Simulation summary

r²SCAN gives the orthorhombic La2Sb (001) surface [Pnma] (15.7 Å thin film) a mean nearest-neighbour distance of 3.287 angstrom, an extent of the slab's atomic coordinates along the surface normal of 14.57 angstrom and a minimum nearest-neighbour distance of 3.157 angstrom.
HSE predicts that an In atom occupying a Mo lattice site (site 3 of 3) in orthorhombic WMo3Se4Te4 [Pmm2] (1 in every 6 substituted) (remark: doubtful: it includes the strain energy of another functional's geometry) has a substitutional energy of 3.9 eV.
GGA-PBEsol predicts that a Pb atom occupying a Si lattice site (4-fold site) in orthorhombic La2Cu4ZnSi3 [C222] (1 in every 9 substituted) has a substitutional energy of 0.9 eV.
PET-MAD-S 1.6 (machine-learned potential) gives the tetragonal In3BiTe4 (100) surface [I4/mmm] (6.2 Å thin film) a surface formation energy of 0.2 J/m^2.
GGA-PBEsol predicts that monoclinic Sn3SiGe2N8 [Cm] has a bulk modulus B of 204 GPa.
rVV10 gives trigonal Ca2MnI6 [P-31m] (remark: doubtful) an electron band mass of 2.45 m_0.
r2SCANh gives Rb6Zr3S2F16 [P1] (far pair) a computed largest energy gap near the Fermi level of 3.353 eV and a computed highest occupied to lowest unoccupied eigenvalue gap of 3.353 eV.
GGA-PBEsol gives a neutral Pd monovacancy (10-fold site) in a sheet of Pd5SnTe2 (simulation box of 32 atoms) a mean density of states in a window of roughly ±0.4 eV centred on E_F of 0.441 states/eV per atom.
GGA-PBEsol gives monoclinic PbCdSn2SeS3 [Cm] a bulk modulus B of 59 GPa.
r²SCAN gives cubic Nb3Cu [Pm-3n] a V/N of 17 Å³/atom.
r2SCAN+rVV10 gives monoclinic Ge4Se3S [Cm] an alloy formation enthalpy from the P3m1 parent compounds GeS and GeSe of 3.913 meV per atom.
GGA-PBEsol predicts that tetragonal Pt5Pd [P4/mmm] has a V/N of 15 Å³/atom.
optPBE-vdW predicts that a Ga atom occupying a Pt lattice site in orthorhombic FePtPdNi5 [Amm2] (1 in every 4 substituted) has a mean density of states in a window of roughly ±0.4 eV centred on E_F of 1.143 states/eV per atom, a net spin magnetic moment per cell of 24.19 μB and a largest local magnetic moment (spin contribution) of 2.930 μB.
GGA-PBEsol predicts that a neutral Al vacancy in Mg3CuAl3Ge2 [P31m] (27-atom cell) has a mean density of states in a window of roughly ±0.4 eV centred on E_F of 0.282 states/eV per atom.
HSEsol gives the orthorhombic Mg2Cd3STe4 (100) surface [Imm2] (6.7 Å thin film) a computed E_g (direct) of 2.699 eV.
HSE gives the cubic V2WFe (110) surface [Fm-3m] (4.2 Å thin film) a vacuum work function of 4.6 eV.
DFT-LDA gives the trigonal HgZn2S3 (11-20) surface [P3m1] (5.8 Å thin film) a surface formation energy of 0.6 J/m^2.
r2SCAN+D3(BJ) predicts that the monoclinic MgCd3SSe3 (010) surface [Cm] (10.6 Å thin film) has an ionization potential of 6.2 eV.
r2SCAN+D3(BJ) gives a neutral Cl monovacancy in tetragonal KAcCl4 [P4/mmm] (24-atom supercell, elemental reference states) an energy of formation of 4.9 eV.
r²SCAN gives a neutral Li interstitial in TiTaV2O6 [R3] (40-atom cell) a mean density of states in a window of roughly ±0.4 eV centred on E_F of 0.279 states/eV per atom, a spin polarisation near the Fermi level of -18.15 %, a net spin magnetic moment per cell of 19 μB and a largest local magnetic moment (spin contribution) of 2.132 μB.
r²SCAN predicts that a Pd atom occupying a Ni lattice site (next to 8 Au and 4 Ni) in orthorhombic Ni3Au5 [Cmmm] (1 in every 12 substituted) (remark: doubtful) has a net spin magnetic moment per cell of 6.984 μB.
GGA-PBEsol predicts that a Ge atom occupying a Si lattice site in hexagonal BeHfSi [P63/mmc] (1 in every 24 substituted) has a substitutional energy of 0.3 eV.
r2SCANh predicts that neutral interstitial B in orthorhombic Hf2WIrO8 [Cmmm] (simulation box of 24 atoms) (remark: doubtful) has a net spin magnetic moment per cell of 1 μB and a largest local magnetic moment (spin contribution) of 0.233 μB.
AM05 predicts that a Se atom occupying a Te lattice site in tetragonal Pd7GaAs2Te2 [I4/mmm] (1 in every 4 substituted) (remark: doubtful: it includes the strain energy of another functional's geometry) has a substitutional energy of 0.2 eV.
HSE gives monoclinic Sn5Ge5Si2 [Pm] a mean density of states in a window of roughly ±0.4 eV centred on E_F of 0.035 states/eV per atom.
GGA-PBEsol gives the hexagonal Mg3Sc3CuGe2 (10-10) surface [P-62m] (12.1 Å thin film) a vacuum work function of 3.3 eV.
r²SCAN predicts that the (11-20) surface of Nb2CN [P3m1] (4.6 Å film) has a mean density of states in a window of roughly ±0.2 eV centred on E_F of 0.473 states/eV per atom.
BLYP predicts that the (11-20) facet of rhombohedral magnesium cyanamide (MgCN2) [R-3m] (4.9 Å thin film) (remark: doubtful: it includes the strain energy of another functional's geometry) has a surface formation energy of 0.6 J/m^2.
PET-OMAD-S (machine-learned potential) gives the hexagonal ZrPdAg (11-20) surface [P63/mmc] (4.7 Å thin film) a surface formation energy of 1.4 J/m^2.
r²SCAN gives monoclinic LuYO4 [Cm] (remark: doubtful) an electron band mass of 4.76 m_0.
vdW-DF-C09 gives the orthorhombic LuB2C (100) surface [Pbam] (13.3 Å thin film) (remark: doubtful: it includes the strain energy of another functional's geometry) a surface formation energy of 3.3 J/m^2.
DFT-LDA gives orthorhombic copper(II) carbodiimide (CuCN2) [Cmcm] a computed E_g of 0.0 eV.